DFT results

crystal	symmetry	functional	remark	total magnetic moment per atom [μB/atom]
cubic LaDyAl4	F-43m	DFT (r2SCAN)	4f moments left out	0.0